reactant complex of the gas-phase protolysis Pt(CH3)2(cod) + HCOOH → Pt(HCOO)(CH3)(cod) + CH4, singlet; cod: 1,5-cyclooctadiene by r2SCAN-D4//ωB97X-D3(BJ) (remark: not checked against measurements) → ΔH_298 with respect to the isolated reactants -37.1 kJ/mol
TiO2 anatase, (001) film coherently strained by +2% in plane, I41/amd, crystal frame of undistorted anatase with a ≤ b by LDA (remark: the same calculation in r2SCAN+rVV10 missed its lab check; r2SCAN+rVV10 missed a lab check of how strain shifts anatase's soft mode) → soft-mode frequency along the a axis 193 cm-1, b-axis soft-mode frequency 193 cm-1, soft-mode frequency ω_s in the c direction 363 cm-1, soft-mode share of the a-axis lattice permittivity 0.92, ratio of the soft-mode dielectric strength to the ionic permittivity along b 0.92, fraction of the c-axis ionic permittivity due to the soft mode 1